compound	case	functional	remark	result
bare wurtzite ZnO(10-10)	ligand transfer O* + GeF4 → O-GeF3* + F*, which hands F to a top Zn atom (originally bonded to 3 O), 1.34 nm² cell	transition-state theory on rev-vdW-DF2//r²SCAN+rVV10	not checked against measurements; a higher saddle may lie on the way; the saddle covers only a later part of the step	log10 of the rate constant of crossing the barrier in s⁻¹ (from the adsorbed state, 150 °C) 4.0; log10 of the rate constant of crossing the barrier in s⁻¹ (from the adsorbed state, 250 °C) 5.5; log10 of the rate constant of crossing the barrier in s⁻¹ (from the adsorbed state, 350 °C) 6.5
bare Si<sub>0.75</sub>Ge<sub>0.25</sub>(001)-2×1 surface, epitaxially strained to silicon (−1.0%)	reaction Sn (adatom) + Si (top layer) → Sn (top layer) + Si (adatom) (an adatom's exchange into the top layer), A = 2.36 nm² per surface cell	transition-state theory on r²SCAN+rVV10	not checked against measurements; a spin crossing wasn't calculated; its electronic state is in doubt; one random arrangement of the alloy	log10 of the rate constant of crossing the barrier in s⁻¹ (400 °C) 1.5; log10 of the rate constant of crossing the barrier in s⁻¹ (600 °C) 4.1; log10 of the rate constant of crossing the barrier in s⁻¹ (800 °C) 5.7; log10 of the rate constant of crossing the barrier in s⁻¹ (1000 °C) 6.9
α-quartz SiO<sub>2</sub>(0001) with 9.7 × 10¹⁴ F atoms/cm²	etch step (*O)2SiF2 + HF(g) + H2O(g) → (*O)SiF3 + *OH + H2O(g) (HF breaking the Si-O back bond, with H2O as the proton's relay), simulation cell of 1.44 nm²	transition-state theory on HSE06-D3(BJ)//r²SCAN+rVV10 with a ωB97M-V cluster correction	r2SCAN+rVV10 missed its lab check on barriers; a barrierless path may exist; the saddle may be that of another motion	log10 of the rate constant of crossing the barrier in s⁻¹ (from the adsorbed state, 25 °C) -4.0; log10 of the rate constant of crossing the barrier in s⁻¹ (from the adsorbed state, 250 °C) 2.1; log10 of the rate constant of crossing the barrier in s⁻¹ (from the adsorbed state, 600 °C) 5.3
hydroxylated monoclinic-phase HfO<sub>2</sub> (-111), OH site density 2.3 per nm² terminal plus 2.3 per nm² bridging	reaction O-H* + HfCl4 → O-HfCl3* + HCl (first ligand exchange), A = 1.31 nm² per surface cell	transition-state theory on HSE06-D3(BJ)//r²SCAN+rVV10	r2SCAN+rVV10 missed its lab check on barriers; other bonds change too	log10 of the rate constant of crossing the barrier in s⁻¹ (from the adsorbed state, 100 °C) -0.9; log10 of the rate constant of crossing the barrier in s⁻¹ (from the adsorbed state, 200 °C) 2.0; log10 of the rate constant of crossing the barrier in s⁻¹ (from the adsorbed state, 300 °C) 3.9; log10 of the rate constant of crossing the barrier in s⁻¹ (from the adsorbed state, 400 °C) 5.2